DFT results

formula & symmetry & system & theory & remark & result & experiment \\
\hline
Sn2 W1 (0001) & #180 & 5.0 Å slab & PBE & - & surface energy 0.9 J/m^2 & - \\
Sb2S3 & C2/m & - & PBE+D3(BJ) & - & a-axis lattice constant 14.02 Å; b lattice parameter 3.796 Å; unit-cell parameter c 9.000 Å; volumetric mass density 4.735 g/cm³; ⟨dNN⟩ 2.514 Å; conventional unit-cell parameter β 95.64 ° & Sb2S3 (black, Pnma): density = 4.6 g/cm³ (298 K) \\
Mo1 N2 Ta1 & #25 & O_N (next to 2 Mo and 4 Ta), x_O = 6.25% & r²SCAN & - & near-Fermi-level density of states (DOS, window half-width ≈ 0.4 eV) 0.401 states/eV per atom & - \\
C3 Mo1 Si2 & #156 & N_C (site 1 of 6), substitution level 1/24 & PBE & - & a-axis lattice constant 3.101 Å; unit-cell parameter c 16.22 Å; average distance from the dopant site to its 4 nearest neighbors 1.989 Å; relative change in volume per atom -0.355 % & - \\
Mo1 Te4 W1 & - & 2D sheet & AM05 & - & electron affinity 3.7 eV & - \\
Ni1 O2 Sr1 (001) & #63 & 3.7 Å slab & PBEsol & - & ⟨dNN⟩ 1.964 Å; slab thickness between the outermost nuclei 2.229 Å; shortest interatomic distance 1.815 Å & - \\
Ge1 S1 Sn2 Te2 & #156 & neutral Te_Sn (3-fold site), 24-atom cell, chemical potentials of the pure elements & PET-OMat-S (machine-learned potential) & - & formation energy 1.3 eV & - \\
high-temperature tetragonal NbPO5 & - & - & WC & doubtful & hole effective mass mh* harmonically averaged over directions 1.931 m_0 & - \\
Si4GeC3 & P-43m & - & SCAN & - & formation energy per atom 0.2 eV/atom & - \\
Nb1 O4 Ti1 & - & slab model of the (100) surface, film thickness ca. 10 Å, Miller indices {110} in the underlying tetragonal lattice, S substitution at the outermost O positions & PBEsol & - & net spin moment 0.1 μ_B/atom & - \\
C4 Hf2 Mo1 Ti1 & #12 & - & PBE & - & near-Fermi-level density of states (DOS, window half-width ≈ 0.2 eV) 0.340 states/eV per atom & - \\
Mg2CoO4 & Fd-3m & Pd substituting for Co, 1 in 4 & PBE & doubtful & a-axis lattice constant 8.463 Å; average distance from the dopant site to its 4 nearest neighbors 1.991 Å; relative change in volume per atom 2.029 % & - \\
Re & #194 & neutral Re_i, simulation box of 36 atoms & SCAN & - & near-Fermi-level density of states (DOS, window half-width ≈ 0.4 eV) 0.682 states/eV per atom & - \\
TaAl & R-3m & (10-10) surface, 6.8 Å film & PBE & - & E_vac − EF 4.2 eV & - \\
Hf1 S4 Zr1 & #12 & 2D sheet, 1-layer & optB88-vdW & - & calculated band gap 1.1 eV & - \\
Cu2IrOsO6 & R-3 & - & WC & doubtful: it includes the strain energy of another functional's geometry & formation energy per atom -0.7 eV/atom & - \\
NbMo3S7Se & P3m1 & - & rev-vdW-DF2 & - & near-Fermi-level density of states (DOS, window half-width ≈ 0.4 eV) 0.190 states/eV per atom & - \\
CrTe & Fm-3m & Fe substituting for Cr, 1 in 16 & PBE & - & a-axis lattice constant 5.698 Å; average distance from the dopant site to its 6 nearest neighbors 2.839 Å; relative change in volume per atom -1.291 % & - \\
Ni3 O6 Te1 & #146 & neutral O_i, simulation box of 40 atoms & PBEsol & - & total spin magnetic moment of the cell 8.002 μB; largest atomic spin magnetic moment 1.456 μB & - \\
Ge8 Si7 Sn1 & #216 & - & GFN1-xTB (tight binding) & - & bulk modulus B 75 GPa & - \\
Mg1 O2 Zn1 & #156 & neutral Mg_Zn, simulation box of 36 atoms & PBE0@PBE & - & calculated largest energy gap near the Fermi level 4.535 eV; calculated occupied-unoccupied gap 4.535 eV & Mg0.5Zn0.5O (alloy): band gap = 4.5 eV (film) \\
cubic CdS (110) & #216 & 10.3 Å slab & WC & doubtful: it includes the strain energy of another functional's geometry & surface energy 0.5 J/m^2 & - \\
Al3 Co2 Ir1 & #164 & - & PBEsol & - & (ρλ)_avg over directions 15.95 10⁻¹⁶ Ω m²; basal-plane resistivity scaling figure of merit (ρ0λ) 15.82 10⁻¹⁶ Ω m²; ρλ figure of merit for c-axis transport 16.22 10⁻¹⁶ Ω m²; excess enthalpy over a mechanical mixture of Pm-3m CoAl and Pm-3m IrAl 6.382 meV per atom; Poisson's ratio from the Hill-averaged bulk and shear moduli 0.274; polycrystalline longitudinal sound velocity 6.325 km s⁻¹ & - \\
Al2CO & P-6m2 & (11-20) surface, 5.1 Å film & HSE06@PBE & - & calculated band gap 2.7 eV & - \\